- ordered Hf0.5Zr0.5O2 (P-4m2, #115), at 300 K: r2SCAN cubic forces at classical thermal displacements percent of harmonic 12, four phonon percent of heat carrying phonons scattering 14, tunnelling percent of conductivity 16
- Ba(NH3)2Br2 (R-3m, #166): r²SCAN+rVV10 mean phonon frequency (Ba) 77 cm-1, mean phonon frequency (N) 484 cm-1, mean phonon frequency (H) 1681 cm-1, mean phonon frequency (Br) 88 cm-1
- potassium tetrafluoroaluminate (P21/m, #11), electrons in the conduction band: r²SCAN + SOC Seebeck coefficient at 900 K (doping 1e+18 per cm³) -564 μV/K, Seebeck coefficient at 900 K (doping 1e+19 per cm³) -367 μV/K, Seebeck coefficient at 900 K (doping 1e+20 per cm³) -180 μV/K
- Sr2CaBN3 (P4/mmm, #123), holes: r²SCAN + SOC Seebeck coefficient at 600 K (doping 1e+18 per cm³) 666 μV/K, Seebeck coefficient at 600 K (doping 1e+19 per cm³) 468 μV/K, Seebeck coefficient at 600 K (doping 1e+20 per cm³) 270 μV/K, Seebeck coefficient at 600 K (doping 1e+21 per cm³) 84 μV/K
- HoBi2O4I (P4/mmm, #123): r2SCAN rms displacement along one axis at 298 K (Ho) 0.077 Å, rms displacement along one axis at 298 K (Bi) 0.075 Å, rms displacement along one axis at 298 K (O) 0.085 Å, rms displacement along one axis at 298 K (I) 0.115 Å
- MnPt3O8 (R-3m, #166): r²SCAN+rVV10 mean on site force constant (Mn) 381 N/m, mean on site force constant (Pt) 695 N/m, mean on site force constant (O) 265 N/m
- GeAsSe (C2/m, #12): r²SCAN+rVV10 vibrational free energy (50 K) 30 meV/atom, vibrational free energy (100 K) 25 meV/atom, vibrational free energy (200 K) 4 meV/atom, vibrational free energy (298 K) -28 meV/atom, vibrational free energy (600 K) -170 meV/atom, vibrational free energy (1000 K) -416 meV/atom
- BaCu3InS4 (Ama2, #40), holes: r²SCAN + SOC (remark: The undoped crystal's own electrons and holes change the coefficient by 10 μV/K or more up to 10¹⁸ per cm³ at 900 K, and the second set's often at heavier doping and lower temperature too. Those values hang on the gap, and on giving electrons and holes the same relaxation time. r2SCAN usually makes a gap too narrow. HSE06 gives these bands a gap of 2.03 eV) Seebeck coefficient at 600 K (doping 1e+18 per cm³) 687 μV/K, Seebeck coefficient at 600 K (doping 1e+19 per cm³) 489 μV/K, Seebeck coefficient at 600 K (doping 1e+20 per cm³) 293 μV/K, Seebeck coefficient at 600 K (doping 1e+21 per cm³) 107 μV/K